{"compound": "rock-salt rubidium chloride", "experiment": "bulk modulus = 15.6 GPa (NaCl structure, 298 K, adiabatic)", "method": "DFT-PBEsol", "bulk modulus K [GPa]": 17}